AuMnPd (space group Cm, monoclinic) was studied in r2SCAN meta-GGA, where its elastic constant (C11) equals 192 GPa, its elastic constant (C12) equals 141 GPa, its elastic constant (C13) equals 101 GPa, its elastic constant (C22) equals 177 GPa, its elastic constant (C23) equals 121 GPa and its elastic constant (C33) equals 189 GPa. Within r2SCAN+rVV10, Li2ZnI4 (space group Pnma) is found to have an elastic constant (C11) of 31.3 GPa, an elastic constant (C12) of 11.9 GPa, an elastic constant (C13) of 10.0 GPa, an elastic constant (C22) of 30.3 GPa, an elastic constant (C23) of 9.4 GPa and an elastic constant (C33) of 45.7 GPa. Within r2SCAN meta-GGA, AlHfPt2 (space group P6_3/mmc, hexagonal) is found to have an elastic constant (C11) of 317 GPa, an elastic constant (C12) of 158 GPa, an elastic constant (C13) of 128 GPa, an elastic constant (C33) of 338 GPa and an elastic constant (C44) of 70.3 GPa. Within r2SCAN meta-GGA, CsRbBeF4 (space group P21/m) is found to have an elastic constant (C44) of 7.2 GPa, an elastic constant (C55) of 7.7 GPa, an elastic constant (C66) of 6.8 GPa, an elastic constant (C15) of -6.2 GPa, an elastic constant (C25) of -2.6 GPa and an elastic constant (C35) of -5.4 GPa.